Zr3AgBa4O12 (Im-3m) | r2SCAN meta-GGA | CIELAB lightness 36 | a* value 19 | color parameter b* -9 | CIELAB chroma C* 20
AlVHf2 (P4/mmm) | r2SCAN meta-GGA | CIELAB lightness 77 | a* value 0.00 | color parameter b* -2 | CIELAB chroma C* 2
Ga3NiY2 (Cm) | r2SCAN meta-GGA | CIELAB lightness 75 | a* value 2 | color parameter b* 1 | CIELAB chroma C* 2
LaY2InC (P4/mmm) | r2SCAN meta-GGA | CIELAB lightness 74 | a* value 2 | color parameter b* -4 | CIELAB chroma C* 4
GaCuPdTi (F-43m) | r2SCAN meta-GGA | CIELAB lightness 70 | a* value 4 | color parameter b* -1 | CIELAB chroma C* 4
TaHfLaN3 (P21/m) | r2SCAN meta-GGA | CIELAB lightness 65 | a* value 1 | color parameter b* 0.00 | CIELAB chroma C* 1
InFe4Hf (F-43m) | r2SCAN meta-GGA | CIELAB lightness 79 | a* value 2 | color parameter b* 7 | CIELAB chroma C* 7
PtNi2Ta2 (P4/mbm) | r2SCAN meta-GGA | CIELAB lightness 75 | a* value 2 | color parameter b* -5 | CIELAB chroma C* 6
In3ZnBa4 (P4/mmm) | r2SCAN meta-GGA | CIELAB lightness 84 | a* value 0.00 | color parameter b* 2 | CIELAB chroma C* 2
CoRhPt2 (P4mm) | r2SCAN meta-GGA | CIELAB lightness 89 | a* value 0.00 | color parameter b* 4 | CIELAB chroma C* 4
MgZnAl (Pnma) | r2SCAN meta-GGA | CIELAB lightness 89 | a* value -3 | color parameter b* -4 | CIELAB chroma C* 5
Pt2CoTe6 (P-31m) | r²SCAN+rVV10 | CIELAB lightness 80 | a* value 0.00 | color parameter b* 0.00 | CIELAB chroma C* 1
BaIn3Ge2 (C2/m) | r2SCAN meta-GGA | CIELAB lightness 82 | a* value -1 | color parameter b* -2 | CIELAB chroma C* 2
NbMgB4 (Immm) | r2SCAN meta-GGA | CIELAB lightness 75 | a* value 0.00 | color parameter b* 5 | CIELAB chroma C* 5
BiSrO3 (R-3c) | r2SCAN meta-GGA | CIELAB lightness 36 | a* value -7 | color parameter b* -18 | CIELAB chroma C* 19
ZnIrRhSi (F-43m) | r2SCAN meta-GGA | CIELAB lightness 74 | a* value 1 | color parameter b* -1 | CIELAB chroma C* 1
IrNiSc2 (P4/mmm) | r2SCAN meta-GGA | CIELAB lightness 69 | a* value 11 | color parameter b* 8 | CIELAB chroma C* 14
Sn2Ga2Ag3 (P-1) | r2SCAN meta-GGA | CIELAB lightness 88 | a* value 2 | color parameter b* 0.00 | CIELAB chroma C* 2
Rh4Ni2Sc2B (I4/mmm) | r2SCAN meta-GGA | CIELAB lightness 79 | a* value 1 | color parameter b* -1 | CIELAB chroma C* 1
Th2CoB10 (Pbam) | r2SCAN meta-GGA | CIELAB lightness 67 | a* value 1 | color parameter b* -1 | CIELAB chroma C* 1
ordered Ba0.75Sr0.25Au (Im-3m) | r2SCAN meta-GGA | CIELAB lightness 70 | a* value -5 | color parameter b* 27 | CIELAB chroma C* 28
Ga2Zn7 (P-31m) | r2SCAN meta-GGA | CIELAB lightness 93 | a* value 5 | color parameter b* 2 | CIELAB chroma C* 5
NiLa2C4 (Ibam) | r2SCAN meta-GGA | CIELAB lightness 71 | a* value -4 | color parameter b* 6 | CIELAB chroma C* 7
NbLaB4 (P6/mmm) | r2SCAN meta-GGA | CIELAB lightness 78 | a* value 2 | color parameter b* -3 | CIELAB chroma C* 3
GaAu2SrGe (P4/nmm) | r2SCAN meta-GGA | CIELAB lightness 81 | a* value -5 | color parameter b* 3 | CIELAB chroma C* 6
AgAuZn4 (C2/m) | r2SCAN meta-GGA | CIELAB lightness 87 | a* value 2 | color parameter b* 1 | CIELAB chroma C* 2
Pd8Sc2Te (P4/mmm) | r2SCAN meta-GGA | CIELAB lightness 82 | a* value -3 | color parameter b* 4 | CIELAB chroma C* 5
Ta2TiP (Cmcm) | r2SCAN meta-GGA | CIELAB lightness 77 | a* value 0.00 | color parameter b* 2 | CIELAB chroma C* 2
GaNb2Zr (Cmcm) | r2SCAN meta-GGA | CIELAB lightness 80 | a* value -1 | color parameter b* 7 | CIELAB chroma C* 7
AlGaTi4O2 (P-6m2) | r2SCAN meta-GGA | CIELAB lightness 79 | a* value 0.00 | color parameter b* 4 | CIELAB chroma C* 4
SrCu2Bi2 (P21/m) | r²SCAN+rVV10 | CIELAB lightness 73 | a* value 0.00 | color parameter b* -3 | CIELAB chroma C* 4
Pt2Sn5 (R-3m) | r2SCAN meta-GGA | CIELAB lightness 86 | a* value -2 | color parameter b* 0.00 | CIELAB chroma C* 2